a-Si$_{3}$N$_{4}$ slab terminated by NH$_{2}$ (4.3 nm⁻²) and NH (4.3 nm⁻²), reaction [C2H3O2]* + MoO2(acac)2 → acac* + [C2H3O2]MoO2(acac) (MoO2(acac)2 = bis(acetylacetonato)dioxomolybdenum) at a full inhibitor layer of acetic acid (bound by AcOH + NH2* → C2H3O2* + NH3; 4.3 per nm²), 1.16 nm² periodic slab model by ωB97M-V//r²SCAN+rVV10 (remark: not checked against measurements; its edge-sharing tetrahedra may be unusually reactive; one patch of a glass that a learned potential made; the slab has a lower form) -> reaction energy (from the separated reactants to the adsorbed products) 1.07 eV, reaction energy (from the separated reactants to the separated products) 0.72 eV